Calculated properties

- HN(CH3)2 on aluminum-terminated D0₂₃-structured ZrAl3(110): detailed balance with unit sticking on RPBE//rev-vdW-DF2 (remark: the same calculation in rev-vdW-DF2 missed its lab check on binding energies) log10 of the desorption rate constant in s⁻¹ (200 °C) 11.1, log10 of the desorption rate constant in s⁻¹ (300 °C) 12.0, log10 of the desorption rate constant in s⁻¹ (400 °C) 12.6
- the gas-phase ligand exchange Ir(acac)(cod) + BCl3 → Ir(cod)Cl + BCl2OC(CH3)(CHC(CH3)(O)), acac: acetylacetonate, cod: 1,5-cyclooctadiene: PBE0-D3(BJ)//ωB97X-D3(BJ) (remark: not checked against measurements) transition-state enthalpy at 298 K (relative to the separated reactants, singlet path, step 1 of 2) 1.0 kJ/mol
- amorphous In-Ga oxide (In:Ga = 1:2), In atom (neighbours O at 2.02, 2.10, 2.10 and 2.55 Å; H at 1.84 Å; nearest metal Ga at 2.99 Å; 1.84 Å from the defect) at an O vacancy holding one H (charge 0; as H on metal; the missing O was bonded to 2 In and 2 Ga; nearest metals Ga at 1.8 Å, In at 2.0 Å, In at 2.3 Å, Ga at 2.5 Å and Ga at 3.7 Å): LAK on r2SCAN geometries (remark: not checked against measurements; a learned potential made the glass; it may ionize in a larger cell; the isotropic part lacks core polarization; this form is never the stable one in HSE06) isotropic ¹¹⁵In hyperfine coupling 225 MHz, principal ¹¹⁵In hyperfine value (smallest in size) 203 MHz, principal ¹¹⁵In hyperfine value (middle in size) 207 MHz, principal ¹¹⁵In hyperfine value (largest in size) 266 MHz
- α-alumina in R-3c, defect pair of a La dopant on an Al site and a Hf dopant on an Al site, charge 0, spin 1/2, about C3 symmetry, nucleus: O with 3 Al at 1.80 to 1.94 Å and 1 La at 2.16 Å, 4.05 Å from the atom with the most spin, mean of 3 alike: PBEsol on HSE06 geometries isotropic ¹⁷O hyperfine coupling a -2.64 MHz, axial ¹⁷O hyperfine coupling b (A∥ = a + 2b) -0.75 MHz, quadrupole coupling eQVzz/h of ¹⁷O 3.76 MHz, net spin on the atom (in its Voronoi cell) 0.006 electrons
- a-In-Ga-O (cation ratio In:Ga = 2:1), O atom (neighbours Ga at 1.92 Å (which has 4 O), In at 2.23 Å (6 O), In at 2.27 Å (5 O), In at 2.40 Å (6 O); 2.77 Å from the defect) at an O vacancy holding one H (charge +1; as H on metal; the missing O was bonded to 1 In and 2 Ga; nearest metals Ga at 1.9 Å, Ga at 2.5 Å, In at 2.6 Å, In at 2.9 Å and Ga at 3.6 Å): HSE06 ΔSCF on r2SCAN geometries (remark: not checked against measurements; a learned potential made the glass; without the cell's charged background, about 0.2 eV higher per unit of positive charge) core-level O 1s binding-energy shift (relative to its element's mean in the defect-free film) 0.69 eV
- α-quartz germanium dioxide in P3_121, defect pair of a N dopant on an O site and an Al dopant on a Ge site, charge +1, spin 1/2, about C1 symmetry, nucleus: Ge with 4 O at 1.71 to 1.77 Å, 4.21 Å from the atom with the most spin: HSE (remark: the isotropic part lacks core polarization) principal ⁷³Ge hyperfine value (smallest in size) -3.87 MHz, principal ⁷³Ge hyperfine value (middle in size) -3.88 MHz, principal ⁷³Ge hyperfine value (largest in size) -4.95 MHz
- a-In-Zn-O (cation ratio In:Zn = 1:2), Zn atom (bonded to 4 O; 3.12 Å from the defect) at interstitial H (charge -1; as H on metal; nearest metals Zn at 1.6 Å, In at 1.8 Å, Zn at 2.4 Å, Zn at 2.9 Å and Zn at 3.1 Å): HSE06 on r2SCAN geometries (remark: such values missed their lab check; a learned potential made the glass; usually not the lowest form at this charge; the sign means little, as η is near 1) quadrupole coupling C_Q of ⁶⁷Zn 19.7 MHz
- free-standing (101) slab of polar orthorhombic (Pca21) ZrO2 with 8 cation layers, polar along c, each face carrying 1 NH in place of 1 O per 37 Å²: r2SCAN+rVV10 (remark: not checked against measurements; it may have no barrier to the lower form; sensitive to the arrangement of H; only metastable; the k-mesh can miss a band edge) electron affinity (from the bulk band edge, polarization's negative face) 2.60 eV
- amorphous oxide with a metal composition of In:Ga:Zn = 1:2:1, O atom (bonded to 1 In, 2 Ga and 1 Zn; 2.51 Å from the defect) at an O vacancy with one H 3.5 Å away (charge -1; as H on metal; the missing O was bonded to 1 In and 2 Ga; the metals nearest to the vacant site are In at 1.5 Å, Ga at 1.7 Å, In at 2.6 Å, Ga at 2.9 Å and Ga at 3.2 Å): HSE06 on r2SCAN geometries (remark: such values missed their lab check; a learned potential made the glass; metals trap two of the electrons, and in HSE06 such forms are almost never as stable as charge +1) quadrupole coupling C_Q of ¹⁷O 1.59 MHz
- clean InSb (110), reaction AsH2C(CH3)3(g) → AsHC(CH3)3* + H* (dissociative adsorption; AsHC(CH3)3 goes to the In atom and H to the Sb atom) at two bonded surface atoms (bare In and bare Sb), 1.80 nm² slab cell: HSE06-D3(BJ)//r2SCAN+rVV10 (remark: not checked against measurements) adsorption energy before reaction (negative if bound) -1.15 eV, reaction energy (from the separated reactants to the product) -0.80 eV
- Cl-capped Si(111) with Cl bonded 1:1 to the top-layer Si atoms, Ru atom (in O2Ru; bonded to 2 O, and to Cl of the surface) of reacted RuO4 (split into ClO2Ru (with Cl from the slab, on Si) and 2 × O (on Si)), surface concentration Γ = 0.87 nm⁻²: r2SCAN ΔSCF on r2SCAN+rVV10 geometries (remark: not checked against measurements; other products may be lower; less sure, as electrons probably drifted into a level that the hole pulls down; less sure for a transition metal in a compound) core-level Ru 3d5/2 binding-energy shift (relative to Ru bonded to 4 O in gaseous RuO4) -7.91 eV, final-state (screening) part of the Ru 3d5/2 shift (relative to Ru bonded to 4 O in gaseous RuO4) -3.42 eV
- the reaction Ru(C6H6)(chd)* → Ru(cyclo[CH2CHCHCHCHCH])(C6H6)* + H* on Ru(10-15), chd: 1,3-cyclohexadiene: RPBE//rev-vdW-DF2 (remark: an adsorbate's ring lies on the surface, and has nearly left its metal; DFT didn't follow the whole path) activation barrier from the adsorbed reactant 0.61 eV
- cyclo[CCCHCH(O)CH]* → CHCCCHCHO* on Ir(100): harmonic transition-state theory on r2SCAN+rVV10//rev-vdW-DF2 (remark: the same calculation in rev-vdW-DF2 missed its lab check on barriers) log10 of the forward rate constant in s⁻¹ (200 °C) 2.4, log10 of the forward rate constant in s⁻¹ (300 °C) 4.4, log10 of the forward rate constant in s⁻¹ (400 °C) 5.8, log10 of the backward rate constant in s⁻¹ (300 °C) -1.0
- short-circuited IrO2(100)/Hf0.5Zr0.5O2(001)/IrO2(100) capacitor with a polar Pca2_1 film and O-terminated electrodes, 8 cation planes thick, ordered alloy, rutile IrO2 strained to fit the film, abrupt single-domain model, polarization counted from cubic fluorite, with 1/2 O added and 1/2 H added for each outermost cation at its top interface, polarized away from the top interface: RPBE on r2SCAN+rVV10 geometries (remark: not checked against measurements; the reference film became distorted at an interface; includes any change in the interface's reconstruction) energy change from the stoichiometric interface (relative to O2 and H2 at 0 K, uncorrected) -0.13 eV per OH added
- amorphous Si2N2O with 1.7 NH2, 3.4 OH and 3.4 NH per nm², etch step (*N)(*O)2Si(OH) + H2O(g) → (*O)2Si(OH)2 + *NH (H2O breaking the Si-N back bond), at the Si that starts bonded to O at 1.62, O at 1.63, O at 1.63 and N at 1.71 Å, whose 1.71 Å bond breaks, 1.18 nm² cell: HSE06-D3(BJ)//r2SCAN+rVV10 (remark: not checked against measurements; one patch of a glass that a learned potential made; one site of one small amorphous model; the surface is metastable, as it has a lower form) adsorption energy before reaction (negative if bound) -0.95 eV, reaction energy (from the separated reactants to the product, at the best site found) -0.36 eV
- OH-terminated α-cristobalite SiO2(101) with 4.9 single Si-OH groups per nm², band of the Si-O stretch of O bonded to Si and Y (the higher in wavenumber of 2 such; one mode per cell) at the reacting site after the step Y-O-H* + HfCl4 → Y-O-HfCl3* + HCl (earlier: YCp3 binds at O-H and loses Cp as CpH, then H2O replaces the grafted group's Cp with OH, releasing CpH (twice)), lateral cell size 1.6 nm²: GGA-PBEsol (remark: such values missed their lab check in r2SCAN+rVV10; another conformer than in r2SCAN+rVV10; one OH had gained or lost an atom beforehand, which the equation doesn't show; the product may have lower forms) harmonic wavenumber 1056 cm-1